Simulation summary

r2SCAN predicts that cubic WFe2Zn in #225 has a reflectivity (450 nm) of 52 %, a reflectivity (550 nm) of 54 %, a reflectivity (633 nm) of 56 % and a reflectivity (650 nm) of 56 %.